First-principles data

LDA run on As3 Sc4 Te1 (P63/mmc), bismuth incorporated on the arsenic sublattice (site 1 of 2), doped with 16.7% bismuth finished: density of states within about 0.4 eV of the Fermi level = 0.390 states/eV per atom
HISS run on Ca2 Cl1 N1(11-20) (P63/mmc), 9.0 Å thick layer (remark: doubtful: it includes the strain energy of another functional's geometry) finished: surface energy = 1.03 J/m²
optB88-vdW run on Sn2AsTe (P-3m1) finished: density of states within about 0.4 eV of the Fermi level = 0.471 states/eV per atom
r2SCAN+rVV10 run on Pt1 Se6 Sn2 (R-3), atomically thin sheet, 2L finished: ionization potential = 6.26 eV